Calculated properties

Calculations on triclinic C2H8N4O6Zn [P-1] with r2SCAN+rVV10 yield an O–H nearest-neighbor distance of 0.97 angstrom, a C–O nearest-neighbor distance of 1.26 angstrom, a N–N nearest-neighbor distance of 1.32 angstrom, a C–N nearest-neighbor distance of 1.33 angstrom and a Zn–O nearest-neighbor distance of 2.04 angstrom.